## gas-phase protolysis TaH3Cp2 + CH3OH → TaH3(CH3O)Cp + CpH
ωB97X-D3(BJ) results
molar reaction entropy Δ_rS at T = 298 K and p = 1 bar: 43.0 J/(mol K)
ZPE contribution to the enthalpy of reaction: -8.3 kJ mol⁻¹

## reaction of ZrCl3I with HI to form ZrCl2I2 and HCl in the gas phase
ωB97X-D3(BJ) results
molar reaction entropy Δ_rS at T = 298 K and p = 1 bar: -1.9 J/(mol K)
ZPE contribution to the enthalpy of reaction: 2.2 kJ mol⁻¹

## gas-phase ligand exchange AlF3 + Si(CH3)3(N(CH3)2) → Al(N(CH3)2)F2 + SiF(CH3)3
ωB97X-D3(BJ) results
molar reaction entropy Δ_rS at T = 298 K and p = 1 bar: 1.9 J/(mol K)
ZPE contribution to the enthalpy of reaction: 0.5 kJ mol⁻¹

## gas-phase reaction LaCp2(NiPr2) → LaCp2 + NiPr2
PBE0-D3(BJ) results
remark: not checked against measurements
ΔS of reaction at T = 298 K and p = 1 bar: 215 J/(mol K)